Computed values

According to hybrid DFT (HSE06), AlAu2 (P6_3/mmc, no. 194) has a density of states within about 0.2 eV of the Fermi energy of 0.179 states/eV per atom. At the mBEEF level, TiMoPtSi3 (Amm2) (+2.4% uniaxial strain along [001]) shows a density of states within about 0.2 eV of the Fermi energy of 0.531 states/eV per atom. According to hybrid DFT (HSE06), Sn3Si2 (R-3m, no. 166) (+2% equibiaxial strain in (0001)) has a density of states within about 0.2 eV of the Fermi energy of 0.023 states/eV per atom. At the HSEsol level, Cu2Au3Ba (P6/mmm, no. 191) (remark: doubtful: it relaxed to a cell whose proportions differ from the given one's by over 8%) shows a density of states within about 0.2 eV of the Fermi energy of 0.348 states/eV per atom, a polycrystalline shear modulus in the Voigt-Reuss-Hill approximation of 26.85 GPa, a Hill-averaged Young's modulus of 73.78 GPa, an elastic constant C11 of 125.9 GPa, an elastic constant C12 of 84.14 GPa and an elastic constant C13 of 78.12 GPa. At the LAK level, Sn3Ga3Cu4 (P3m1, no. 156) (remark: doubtful) shows a density of states within about 0.2 eV of the Fermi energy of 0.250 states/eV per atom. According to r²SCAN-L, Zn4Cu3Ag (P4/mmm, no. 123) (uniaxially strained by +0.75% along [001]) has a density of states within about 0.2 eV of the Fermi energy of 0.248 states/eV per atom. According to hybrid DFT (HSE06), LaZnAl (P63mc) (+2.25% shear strain between [11-20] and [1-100]) (remark: doubtful: the average over energy may be far from the value at the Fermi level itself, and can even change the other way) has a density of states within about 0.2 eV of the Fermi energy of 0.111 states/eV per atom. At the WC level, LiMgPtBi (F-43m) shows a density of states within about 0.2 eV of the Fermi energy of 0.221 states/eV per atom and a Fermi-surface average of vF of 6.369 10⁵ m/s. At the HLE17 level, Mo6Nb (R-3m, no. 166) shows a density of states within about 0.2 eV of the Fermi energy of 0.617 states/eV per atom. According to DFT (r2SCAN), NiCu3Pd4Mn (Fmm2, no. 42) (at 2 GPa) has a density of states within about 0.2 eV of the Fermi energy of 0.450 states/eV per atom, a spin polarisation of the electronic states near the Fermi level of -35.43 % and a maximum local spin moment of 3.998 μB. At the DFT (r2SCAN) level, Hf4C3S (Cmmm, no. 65) shows a density of states within about 0.2 eV of the Fermi energy of 0.218 states/eV per atom, a polycrystalline shear modulus in the Voigt-Reuss-Hill approximation of 158.3 GPa, a Hill-averaged Young's modulus of 383.2 GPa, a ν (Hill average) of 0.210, a speed of sound (longitudinal, polycrystalline) of 6.009 km s⁻¹ and a transverse sound velocity vt of the polycrystalline aggregate of 3.639 km s⁻¹. At the r²SCAN+rVV10 level, Bi2Ga2S5 (P-3m1, no. 164) (at the lattice parameters of Ga2Bi2Se5) (remark: doubtful) shows a density of states within about 0.2 eV of the Fermi energy of 0.157 states/eV per atom. According to DFT (r2SCAN), CoCuSn2 (P-3m1) has a density of states within about 0.2 eV of the Fermi energy of 0.587 states/eV per atom and a Fermi-surface average of vF of 6.068 10⁵ m/s. According to DFT (r2SCAN), FeZr2Si2 (C2/m, no. 12) (uniaxially strained by -1.5% along [001]) has a density of states within about 0.2 eV of the Fermi energy of 0.463 states/eV per atom, an energy difference ΔE with respect to the unstrained lattice of 2.803 meV/atom and a uniaxial stress σ (positive in tension) of -3.878 GPa. At the DFT (PBEsol) level, B2 ScAg shows a density of states within about 0.2 eV of the Fermi energy of 0.859 states/eV per atom and a Fermi-surface average of vF of 4.347 10⁵ m/s. According to GFN1-xTB (tight binding), Nb2PtSe6 (C2/m, no. 12) (at 2 GPa) has a density of states within about 0.2 eV of the Fermi energy of 0.428 states/eV per atom.